DFT results

formula  symmetry  case  method  remark  result
Hf3Ta2Ge3  P63/mcm, no. 193  tin-for-germanium substitution (Sn_Ge), 1 of 12 replaced  HSE06  -  density of states within about 0.4 eV of the Fermi level 0.414 states/eV per atom
Zr2In  P63/mmc, no. 194  neutral vacancy on the indium sublattice (V_In), calculated in a cell of 36 atoms  r²SCAN+D3(BJ)  -  density of states within about 0.4 eV of the Fermi level 1.030 states/eV per atom
Y8GaAl2  P-1, no. 2  neutral gallium self-interstitial (Ga_i), calculated in a cell of 33 atoms  BEEF-vdW  -  density of states within about 0.4 eV of the Fermi level 1.030 states/eV per atom
Hf2ZrTaS8  Cm, no. 8  -  r²SCAN+D3(BJ)  -  density of states within about 0.4 eV of the Fermi level 0.277 states/eV per atom
ZrTiNb2N4  P3m1  S substituting for N (next to 3 Nb and 3 Ti), 1 in 16  HSE06  -  density of states within about 0.4 eV of the Fermi level 0.208 states/eV per atom
MgHfCu4  F-43m, no. 216  platinum-for-copper substitution (Pt_Cu), 1 of 16 replaced  HSE06  -  density of states within about 0.4 eV of the Fermi level 0.352 states/eV per atom
BaCuAlSi2  I-4m2, no. 119  tin-for-silicon substitution (Sn_Si), 1 of 10 replaced  HSE06  -  density of states within about 0.4 eV of the Fermi level 0.184 states/eV per atom
L12 Pt3Sn  Pm-3m  Cu substituting for Sn, 25% Cu  HSE06  -  density of states within about 0.4 eV of the Fermi level 0.523 states/eV per atom
W3Ge  Pm-3n  neutral C interstitial, 32-atom cell  HSE06  -  density of states within about 0.4 eV of the Fermi level 0.385 states/eV per atom
Ba6PdAu2Ag  R3, no. 146  neutral palladium self-interstitial (Pd_i), calculated in a cell of 30 atoms  r²SCAN  -  density of states within about 0.4 eV of the Fermi level 0.643 states/eV per atom
Pt2NiCuAl6  P3m1, no. 156  neutral vacancy on the aluminum sublattice (V_Al) (next to 3 Ni and 3 Pt), calculated in a cell of 30 atoms  HLE17  -  density of states within about 0.4 eV of the Fermi level 0.258 states/eV per atom
B2 ruthenium monosilicide  -  -  LDA  -  density of states within about 0.4 eV of the Fermi level 0.162 states/eV per atom
Mo4Ni3  Cmmm, no. 65  -  r²SCAN+rVV10  doubtful: the cells may be in different spin or electronic states, so their differences needn't come from the stated change  density of states within about 0.4 eV of the Fermi level 1.089 states/eV per atom
HfZrTaS6  P312, no. 149  neutral tantalum self-interstitial (Ta_i), calculated in a cell of 27 atoms  r²SCAN+D3(BJ)  -  density of states within about 0.4 eV of the Fermi level 0.335 states/eV per atom
Zr2WMoS8  Pm  neutral S vacancy (site 6 of 8), 24-atom cell  GFN1-xTB (tight binding)  doubtful: it relaxed to a cell whose proportions differ from the given one's by over 8%  density of states within about 0.4 eV of the Fermi level 0.637 states/eV per atom
Nb3Ru  Pm-3n, no. 223  tantalum-for-niobium substitution (Ta_Nb), 1 of 24 replaced  HSE06  -  density of states within about 0.4 eV of the Fermi level 0.530 states/eV per atom
Np4SO3  Pm-3m  Ta substituting for Np (next to 4 O and 2 S), 12.5% Ta  PBEsol  doubtful  density of states within about 0.4 eV of the Fermi level 1.942 states/eV per atom; spin polarisation near the Fermi level 72.68 %
Mo3ReS4Se4  Imm2, no. 44  tungsten-for-molybdenum substitution (W_Mo) (next to 4 S and 2 Se), 1 of 6 replaced  HSE06  doubtful: the average over energy may be far from the value at the Fermi level itself, and can even change the other way  density of states within about 0.4 eV of the Fermi level 0.178 states/eV per atom
La3Cu2Al3  P21/m, no. 11  -  r²SCAN  -  density of states within about 0.4 eV of the Fermi level 0.691 states/eV per atom
TaRhNi4  F-43m  -  HSE03  -  density of states within about 0.4 eV of the Fermi level 0.680 states/eV per atom
Zr6IrTe2  P31m, no. 157  neutral iridium on the tellurium site (Ir_Te), calculated in a cell of 27 atoms  r²SCAN+rVV10  -  density of states within about 0.4 eV of the Fermi level 0.759 states/eV per atom
Sr5Pb3F  Fmmm, no. 69  neutral vacancy on the lead sublattice (V_Pb) (9-fold site), calculated in a cell of 36 atoms  r²SCAN  -  density of states within about 0.4 eV of the Fermi level 0.511 states/eV per atom
Mg6Ir  Cmcm, no. 63  -  HISS  -  density of states within about 0.4 eV of the Fermi level 0.365 states/eV per atom
Hf3Co2Cu3  P31m  Rh substituting for Co, 1 in 6  r²SCAN  -  density of states within about 0.4 eV of the Fermi level 0.696 states/eV per atom
MnFe2ZnN  P4/mmm  neutral Fe-on-Zn antisite, 30-atom cell  r²SCAN  -  density of states within about 0.4 eV of the Fermi level 0.501 states/eV per atom; spin polarisation near the Fermi level -63.69 %; net spin moment of the cell 52.78 μB; largest spin moment on one atom 3.236 μB
Ba7Al4Ge9  Fmm2, no. 42  mercury-for-aluminum substitution (Hg_Al) (4-fold site), 1 of 8 replaced  HSE06  -  density of states within about 0.4 eV of the Fermi level 0.262 states/eV per atom
Sr2Zn4Ga3Ge  C222, no. 21  neutral zinc on the gallium site (Zn_Ga) (5-fold site), calculated in a cell of 30 atoms  mBEEF  -  density of states within about 0.4 eV of the Fermi level 0.365 states/eV per atom
Mo5Sb4  I4/m  -  r²SCAN+rVV10+SOC  -  density of states within about 0.4 eV of the Fermi level 0.569 states/eV per atom
RhPt2Bi4  C2/m  neutral Bi-on-Rh antisite, 28-atom cell  r²SCAN+SOC  -  density of states within about 0.4 eV of the Fermi level 0.480 states/eV per atom
GdPdCd  P-62m  Y substituting for Gd, 16.7% Y  HSE06  -  density of states within about 0.4 eV of the Fermi level 0.566 states/eV per atom; spin polarisation near the Fermi level 10.42 %; net spin moment of the cell 37.71 μB; largest spin moment on one atom 7.227 μB
MgLa2Cu3Zn4  P-4m2  neutral Cu-on-Mg antisite, 40-atom cell  PBEsol  -  density of states within about 0.4 eV of the Fermi level 0.684 states/eV per atom
Ni4ZnO8  R-3m, no. 166  neutral lithium interstitial (Li_i), calculated in a cell of 26 atoms  PBEsol  not the ground state  density of states within about 0.4 eV of the Fermi level 0.493 states/eV per atom; spin polarisation near the Fermi level 39.96 %; net spin moment of the cell 4.748 μB; largest spin moment on one atom 1.352 μB